DFT results

Task: estimate the r²SCAN result for ScRhPt2 [P4/mmm] (+2% uniaxial strain along [100]).
Answer: cell length c 3.971 Å, density ρ 14.41 g/cm^3, avg. NN distance r<sub>NN</sub> 2.783 Å, min. Pt–1NN distance 2.783 Å, first-shell Pt bond distance (max.) 2.820 Å and strain averaged over the two transverse directions -0.636 %

Q: What does PBEsol give for ordered In<sub>0.25</sub>Ga<sub>0.75</sub>P<sub>0.75</sub>As<sub>0.25</sub> [No. 8]?
A: The calculated energy gap is 0.91 eV.

Task: estimate the PBEsol result for ilmenite-type magnesium metagermanate.
Answer: relative permittivity ε<sub>r</sub> (electronic contribution, averaged over directions) 3.673, n<sub>avg</sub> (long-wavelength limit, mean over directions) 1.917 and double refraction (n<sub>e</sub> − n<sub>o</sub>) -0.091
Measurements on MgGeO3 (phase not stated) find a refractive index of 1.759 (at 589 nm, greatest principal value).

Task: estimate the PET-OMat-S (machine-learned potential) result for Ta<sub>2</sub>CrTiMn<sub>2</sub> [No. 12] (remark: without LO-TO splitting).
Answer: top zone-centre optical mode 410 cm⁻¹